r²SCAN predicts that PrMnGe in P4/nmm has a Pr 5d orbital occupancy per atom of 2.3, a centre of gravity of the occupied Pr 5d states with respect to the Fermi energy of -1.88 eV, a Mn 3d orbital occupancy per atom of 5.5, a centre of gravity of the occupied Mn 3d states with respect to the Fermi energy of -3.44 eV, a Ge 4s orbital occupancy per atom of 1.4 and a centre of gravity of the occupied Ge 4s states with respect to the Fermi energy of -8.78 eV.